Computed values

* hexagonal niobium ruthenium silicide NbRuSi (space group P-62m, #189): mBEEF (remark: doubtful: it includes the strain energy of another functional's geometry) formation energy -0.66 eV/atom